Calculated properties

Within hybrid DFT (HSE06), titanium-site nickel (Ni_Ti) in rutile (TiO₂) (charge +2, spin 1, about Cs symmetry, nucleus: Ni with 6 O at 1.85 to 1.87 Å, part of the defect, 1.86 Å from the atom with the most spin) (remark: transition-metal guests' couplings missed their lab check; a lower, rearranged state exists; the ground state is unsure; much of the isotropic part may be the PAW potential's error; the orbital term is left out, and may be large) is found to have a smallest-magnitude principal value of the ⁶¹Ni hyperfine tensor of 15.9 MHz, a ⁶¹Ni principal hyperfine coupling constant of intermediate magnitude of 18.4 MHz, a ⁶¹Ni principal hyperfine coupling constant (largest in magnitude) of 19.6 MHz and a core spin-polarization part of the ⁶¹Ni Fermi contact interaction of -2.06 MHz.